First-principles data

Ni2Co3O8 (#2) | r2SCAN+U | energy of formation -0.99 eV per atom
orthorhombic perovskite NdRhO3 | r2SCAN meta-GGA | rms displacement along one axis at 298 K (Nd) 0.068 Å | rms displacement along one axis at 298 K (Rh) 0.055 Å | rms displacement along one axis at 298 K (O) 0.078 Å
Mg6GeO8 (Fm-3m), holes | r2SCAN + SOC | Seebeck coefficient at 600 K (doping 1e+18 per cm³) 859 μV/K | Seebeck coefficient at 600 K (doping 1e+19 per cm³) 661 μV/K | Seebeck coefficient at 600 K (doping 1e+20 per cm³) 463 μV/K | Seebeck coefficient at 600 K (doping 1e+21 per cm³) 265 μV/K
Ba2SrSc2O6 (#139) | r2SCAN meta-GGA | static permittivity 17.9